Computed values

PBEsol predicts that Rb$_{2}$InBiBr$_{4}$Cl$_{2}$ (P1, No. 1) has a V/N of 37.1 A^3/atom.